First-principles data

Formula, Space group, Functional, Result
K2BaPbF8, "P2/m, #10", r2SCAN shifted to the HSE06 gap, zero-frequency electronic refractive index 1.50; electronic contribution to the dielectric constant 2.25; real refractive index (589 nm) 1.52; double refraction at long wavelengths 0.035; Δn at 589 nm 0.037; Abbe value 47
Zr5Mn4Al, "Pmmm, #47", r²SCAN, second-order elastic constant C11 149 GPa; second-order elastic constant C12 67.0 GPa; second-order elastic constant C13 52.8 GPa; second-order elastic constant C22 133 GPa; second-order elastic constant C23 68.8 GPa; second-order elastic constant C33 156 GPa